Computed values

crystal; system; functional; remark; result
monoclinic HfO₂; (F(O) + Zr(Hf)) complex, 0 charge state, spin-1/2, at the O site with 3 Hf neighbors at an average distance of 2.08 Å, near-C1 symmetry; DD-PBE0 on HSE06 geometries; -; "integrated spin density summed over all F sites 0.05 electrons; integrated spin density summed over all Hf sites 0.17 electrons; integrated spin density summed over all O sites 0.26 electrons; integrated spin density summed over all Zr sites 0.52 electrons"
zircon-type HfSiO₄; (F(O) + Hᵢ) complex, defect charge +1, electron spin 1/2, point symmetry ~C1; DD-PBE0 on HSE06 geometries; this charge is never the stable one; "integrated spin density summed over all F sites 0.06 electrons; integrated spin density summed over all H sites 0.64 electrons; integrated spin density summed over all Hf sites 0.01 electrons; integrated spin density summed over all O sites 0.29 electrons; integrated spin density summed over all Si sites 0.01 electrons"